Simulation summary

r2SCAN meta-GGA gives In2GaTe3 in P-3m1 a lattice parameter along the a axis of 4.331 Å and a unit-cell edge length c of 10.60 Å.